* cubic NaAu3TiSe4 (P-43m): r²SCAN+rVV10 cell volume per atom 25.4 Å^3/atom
* triclinic H3TeSBr3 (P1): r²SCAN+rVV10 average H Bader charge 0.16 e, average Te Bader charge 0.73 e, average S Bader charge 0.13 e, average Br Bader charge -0.45 e
* orthorhombic RbAgPu2S4 (Cmcm): r²SCAN+rVV10 cell volume per atom 25.4 Å^3/atom
* La3BiTe2 (Immm): r²SCAN+rVV10 average imaginary part of the interband relative permittivity (800–2500 nm) 1.5
* monoclinic LiCuRhF6 (C2/c): HSE maximum magnitude of the atomic-sphere moment μ(Cu) 0.84 μB
* orthorhombic Cr2MnGaN (Pmm2): r²SCAN 3d-projected electron count per Cr site in the occupied bands 4.9, occupied Cr 3d band center relative to the Fermi level -2.42 eV, 3d-projected electron count per Mn site in the occupied bands 5.5, occupied Mn 3d band center relative to the Fermi level -3.22 eV, 4s-projected electron count per Ga site in the occupied bands 1.3, occupied Ga 4s band center relative to the Fermi level -7.37 eV
* hexagonal LaNi4Zn (P-6m2): r²SCAN plasma frequency ωp 3.15 eV, Fermi velocity vF (rms) 2.96 ×10⁵ m/s, ρ0 × λ 15.8 ×10⁻¹⁶ Ω m², minimum plasma energy ħω_p 2.85 eV, maximum Drude plasma frequency 3.69 eV, ρ × λ (best axis) 12.5 ×10⁻¹⁶ Ω m²
* orthorhombic SrZnOSe (Cmc21): r²SCAN + spin-orbit coupling valence-band split-off energy 0.26 eV, valence-band spin splitting 0.00 meV, spin-splitting parameter α of the valence band 0.12 eV Å, conduction band spin-splitting energy 0.00 meV, CB spin-splitting coefficient α 0.07 eV Å
* Ti2Co3Pt3 (Pmmm): r²SCAN DOS(EF) (with SOC) 0.30 per eV per atom, cohesion energy calculated with SO coupling 5.45 eV/atom
* hexagonal YPt2B (P6222): r²SCAN plasma frequency ωp 1.62 eV, Fermi velocity vF (rms) 2.73 ×10⁵ m/s, ρ0 × λ 63.3 ×10⁻¹⁶ Ω m², minimum plasma energy ħω_p 1.26 eV, maximum Drude plasma frequency 2.16 eV, ρ × λ (best axis) 44.2 ×10⁻¹⁶ Ω m²
* orthorhombic Y2Cd3Pb3 (Pmmm): r²SCAN color coordinate L* 86, a* (CIELAB colour) -1, b* coordinate in CIELAB colour space 3, C* 3
* BaRuZn3 (Pm-3m): r²SCAN 5p-projected electron count per Ba site in the occupied bands 6.0, occupied Ba 5p band center relative to the Fermi level -13.84 eV, 4d-projected electron count per Ru site in the occupied bands 8.3, occupied Ru 4d band center relative to the Fermi level -1.60 eV, 3d-projected electron count per Zn site in the occupied bands 10, occupied Zn 3d band center relative to the Fermi level -6.82 eV